DFT results

orthorhombic Y3O2N (#62) by r2SCAN → DOS(EF) 0.27 per eV per atom
Sr2Au4SnSi3 (P-4m2) by r2SCAN → DOS(EF) 0.34 per eV per atom
tetragonal MoRhPd2 (#99) by r2SCAN → DOS(EF) 0.81 per eV per atom
rhombohedral La2Mn2Co15 (#166) by r2SCAN → DOS(EF) 0.59 per eV per atom
tetragonal La2YAu (#99) by r2SCAN → DOS(EF) 0.86 per eV per atom
tetragonal ScTi2Al5 (#139) by r2SCAN → DOS(EF) 0.54 per eV per atom
CaTaIr2 (P4/mmm) by r2SCAN → DOS(EF) 0.51 per eV per atom
tetragonal Fe5Si2B (#140) by r2SCAN → DOS(EF) 0.71 per eV per atom
monoclinic Cu3AuZn2 (#15) by r2SCAN → DOS(EF) 0.33 per eV per atom
tetragonal BaZn4Sn3 (#123) by r2SCAN → DOS(EF) 0.30 per eV per atom
monoclinic La3RuC4 (#12) by r2SCAN → DOS(EF) 0.43 per eV per atom
Yb3Ni7B2 (P63/mmc) by r2SCAN → DOS(EF) 1.20 per eV per atom
orthorhombic LaNi2In (#51) by r2SCAN → DOS(EF) 0.51 per eV per atom
hexagonal YNi2Al (#194) by r2SCAN → DOS(EF) 0.52 per eV per atom
orthorhombic Y2Ni2Ge3 (#63) by r2SCAN → DOS(EF) 0.46 per eV per atom
tetragonal Ga2Sn2Bi (#127) by r2SCAN+rVV10 → DOS(EF) 0.43 per eV per atom